crystal, symmetry, system, method, result
Nb₈Ni intermetallic, "I4/mmm, #139", -, OFR2, density of states within about 0.2 eV of the Fermi level 1.002 states/eV per atom
tantalum palladium silicide (TaPd₃Si₅), "Imm2, #44", -, LDA, density of states within about 0.2 eV of the Fermi level 0.479 states/eV per atom
V₅Ir₄Pd intermetallic, "P4/mmm, #123", with the lattice vectors of Nb₅Ir₄Pd, LDA, density of states within about 0.2 eV of the Fermi level 1.333 states/eV per atom
Al8GaSi, P1, -, GAM, density of states within about 0.2 eV of the Fermi level 0.371 states/eV per atom
Nb2Ir2In, P4/mbm, -, LAK, density of states within about 0.2 eV of the Fermi level 0.513 states/eV per atom
lanthanum iron cobalt carbide (LaFe₂CoC), "P4/mmm, #123", -, r2SCAN+rVV10, density of states within about 0.2 eV of the Fermi level 0.677 states/eV per atom; spin polarisation near the Fermi level -82.00 %; largest spin moment on one atom 2.580 μB
Rh, "R-3m, #166", under 3 GPa pressure, WC, density of states within about 0.2 eV of the Fermi level 1.518 states/eV per atom; mean Fermi velocity 4.030 10⁵ m/s
monoclinic NbTe₂, "C2/m, #12", "+2.25% [010] uniaxial strain, lateral dimensions fixed", PBEsol, "density of states within about 0.2 eV of the Fermi level 0.416 states/eV per atom; energy relative to the unstrained cell 4.126 meV/atom; uniaxial stress, positive in tension 2.431 GPa"
Fe₂CoPd intermetallic, "Cmmm, #65", biaxially strained by +1% in the (001) plane, PBEsol, "density of states within about 0.2 eV of the Fermi level 0.733 states/eV per atom; spin polarisation near the Fermi level -58.49 %; largest spin moment on one atom 2.818 μB; energy relative to the unstrained cell 2.266 meV/atom; mean in-plane stress, positive in tension 3.142 GPa"
cesium sodium cadmium antimonide (CsNaCd₂Sb₂), "P-3m1, #164", "+3% [1-100] uniaxial strain, lateral dimensions fixed", PBEsol, "density of states within about 0.2 eV of the Fermi level 0.086 states/eV per atom; energy relative to the unstrained cell 5.007 meV/atom; uniaxial stress, positive in tension 1.772 GPa"
ErZrCo₂ intermetallic, "Fm-3m, #225", biaxially strained by -3% in the (110) plane, HISS, density of states within about 0.2 eV of the Fermi level 0.330 states/eV per atom; spin polarisation near the Fermi level 40.55 %; largest spin moment on one atom 2.750 μB
Nb₅Mn intermetallic, "P4/mmm, #123", -, PBEsol, density of states within about 0.2 eV of the Fermi level 0.933 states/eV per atom
PbHg₂Se₂Te, "Immm, #71", with the lattice vectors of PbCd₂Se₂Te, LDA, density of states within about 0.2 eV of the Fermi level 0.308 states/eV per atom
TiAg3, P4/nmm, -, LDA, density of states within about 0.2 eV of the Fermi level 0.355 states/eV per atom
La₄Ag₂PbGa intermetallic, "R-3m, #166", "+3.6% [11-20] uniaxial strain, lateral dimensions fixed", r2SCAN, "density of states within about 0.2 eV of the Fermi level 0.976 states/eV per atom; energy relative to the unstrained cell 7.938 meV/atom; uniaxial stress, positive in tension 2.452 GPa"
barium strontium ruthenium oxide (BaSrRu₂O₆), "Imm2, #44", "+1.5% [001] uniaxial strain, lateral dimensions fixed", r2SCAN, "density of states within about 0.2 eV of the Fermi level 0.261 states/eV per atom; spin polarisation near the Fermi level -78.98 %; largest spin moment on one atom 1.418 μB; energy relative to the unstrained cell 2.353 meV/atom; uniaxial stress, positive in tension 4.380 GPa"
barium platinum palladium arsenide (Ba₂Pt₂Pd₂As₃), "I-4m2, #119", -, r2SCAN+D3(BJ)-ATM, density of states within about 0.2 eV of the Fermi level 0.382 states/eV per atom
scandium manganese phosphide (ScMn₂P₂), "I4/mmm, #139", -, optB88-vdW, density of states within about 0.2 eV of the Fermi level 0.795 states/eV per atom; spin polarisation near the Fermi level -28.36 %; largest spin moment on one atom 0.651 μB
BaNi2Ga5, Immm, -, r2SCAN, density of states within about 0.2 eV of the Fermi level 0.311 states/eV per atom
Cs₂NaNbOF₅, "I4mm, #107", -0.5% strain applied along the [110] axis, TM, density of states within about 0.2 eV of the Fermi level 0.544 states/eV per atom
vanadium molybdenum telluride (V₂MoTe₆), "C2/m, #12", +0.75% strain applied along the [100] axis, r2SCAN+D3(BJ), density of states within about 0.2 eV of the Fermi level 0.348 states/eV per atom
Mo₂RhNi intermetallic, "Pmmn, #59", biaxially strained by +0.75% in the (001) plane, PBEsol, "density of states within about 0.2 eV of the Fermi level 0.684 states/eV per atom; energy relative to the unstrained cell 2.338 meV/atom; mean in-plane stress, positive in tension 3.748 GPa"
cobalt platinum palladium silicide (CoPtPdSi₃), "P4mm, #99", -, LDA, density of states within about 0.2 eV of the Fermi level 0.509 states/eV per atom
Al, "Im-3m, #229", under 5 GPa pressure, GW (G₀W₀@PBEsol), density of states within about 0.2 eV of the Fermi level 0.392 states/eV per atom; mean Fermi velocity 16.01 10⁵ m/s